DFT results

BiSbTe3 (P2/m), Bi vacancy, in the growth that favours it most
functional: r2SCAN+rVV10 with HSE06 band edges
remark: further charges may be stable
defect formation energy E^f for a mid-gap Fermi level: 0.29 eV

CuIn0.9Sc0.1O2 (R-3m), random alloy
functional: r²SCAN
average first-neighbour In–O interatomic distance: 2.18 Å
average first-neighbour Sc–O interatomic distance: 2.13 Å

tetragonal Nb₃B₂ (001) surface (P4/mbm), top layer NbB₂, then 2 Nb and, on the other side, top layer 2 Nb, then NbB₂
functional: r²SCAN
mean surface energy γ: 3.49 J m⁻²
mean direction-averaged surface stress (tensile positive): 4.3 N/m

orthorhombic LaFeO3 (Pnma), (001) surface, ending in 2 O over O, from the bulk band edges
functional: HSE06
electron affinity (EA): 2.6 eV

monoclinic Ag₂Ga₂SeS₃ (C2), vanadium substitutional on Ga
functional: r2SCAN with HSE06 band edges
ε(+2/+1) − Ev: 0.04 eV
Ec − ε(+2/+1): 1.99 eV
ε(+1/0) − Ev: 0.68 eV
Ec − ε(+1/0): 1.35 eV

β-hafnium molybdate (111̄) surface, top layer 2 O, then O
functional: r²SCAN
energy of occupied surface states above the valence band maximum: 0.29 eV
tensile surface stress τ averaged over in-plane directions: 1.3 N/m

rock salt calcium sulfide, Cl substitutional on S (ClS), in the growth regime where the defect forms most readily
functional: r2SCAN with HSE06 band edges
formation energy E_f of the defect with charge +1 for a Fermi level at the top of the valence band: -3.13 eV
formation energy E_f of the defect with charge 0 for a Fermi level at the top of the valence band: 0.24 eV

Heusler YAu2In (Fm-3m), (110) surface, ending in YAu2In over YAu2In
functional: r²SCAN
vacuum work function: 3.9 eV

SrB2O4 (Pbcn), Cl on O's site, site 8d at 0.09 0.24 0.59
functional: HSE06
ε(+1/-1) − Ev: 4.60 eV
Ec − ε(+1/-1): 2.23 eV

triclinic K₃AlP₂ (P1̄), interstitial Al (Alᵢ)
functional: r2SCAN+rVV10 with HSE06 band edges
unpaired-electron count n_unp at a net charge of +2: 1
unpaired-electron count n_unp at a net charge of +1: 0.00

Sr4Hf3SnO12 (P-1), Li on Sr's site, site 2i at 0.01 0.52 0.25
functional: r2SCAN with HSE06 band edges
zero-phonon transition energy for electron capture by the q = 0 defect: 4.98 eV
lattice reorganization energy λ (e⁻ capture, initial q = 0): 1.12 eV
average vibrational quantum for electron capture by a centre of charge 0: 50 meV
lower-bound Huang-Rhys factor for capture of an electron by the defect with charge 0: 22.3
classical barrier for electron capture by multiphonon emission at a center of charge 0: 3.30 eV
vertical emission energy for radiative electron capture by the 0 state: 3.85 eV

wurtzite zinc oxide, Be diffusing interstitially, 2+ charge state
functional: r²SCAN
remark: this method missed its lab check
diffusion barrier in the (0 0 1) plane: 0.73 eV